Task: estimate the an optimally tuned hybrid (PBE-based, with a spin-orbit correction) result for otavite (cadmium carbonate) [R-3c].
Answer: excess of the minimum direct energy gap over E_g as predicted by the optimally tuned hybrid 0.82 eV

Q: What does an optimally tuned hybrid (PBE-based, with a spin-orbit correction) give for yttrium scandate (YScO3) [Ibca]?
A: The excess of the minimum direct energy gap over E_g as predicted by the optimally tuned hybrid is 0.01 eV.